[PBEsol] W diffusion along the coincidence interface of Mo(110) with β-Si3N4(0001), matched at 15:2 surface cells, rotated by 19.5°, Si3N4 strained by 3.6% and 1.5% (remark: the same calculation in r2SCAN missed its lab check; an idealized interface): migration energy of the W–vacancy pair on Mo sites along [-111] = 3.09 eV, migration energy of the W–vacancy pair on Mo sites along [1-12] = 3.09 eV, W interstitial/interstitialcy migration energy, [-111] direction = 4.36 eV, W interstitial/interstitialcy migration energy, [1-12] direction = 4.36 eV